[rev-vdW-DF2] Cu(Me-amd) adsorbed on Al/Cu-terminated η2-CuAl(001) (axes b < c < a), Me-amd: N,N'-dimethylacetamidinate: zero-point energy change on adsorption = 0.1 eV, net Bader charge on the adsorbate = -1.23 e, work function change on adsorption (one adsorbate per 1.23 nm²) = -0.95 eV, highest harmonic wavenumber of the adsorbate = 3058 cm-1
[rev-vdW-DF2] tmeda adsorbed on Al-terminated Ni2Al3(10-11), tmeda: tetramethylethylenediamine: zero-point energy change on adsorption = 0.08 eV, net Bader charge on the adsorbate = -0.33 e, work function change on adsorption (one adsorbate per 1.21 nm²) = -1.41 eV, highest harmonic wavenumber of the adsorbate = 3033 cm-1